Simulation summary

Formula; Case; Method; Theoretical smallest direct gap [eV]
pyrite-type OsSe2; (001)-oriented surface, 8.9 Å film; DFT-PBEsol; 0.260